silicon carbodiimide nitride (Aea2, no. 41), S at the N position (S_N), on the 8b site with 1 C neighbours at a mean 1.21 Å by DFT-r2SCAN -> minimum S–C interatomic distance in charge state -2 1.82 Å, S dopant offset from the lattice site at q = -2 0.43 Å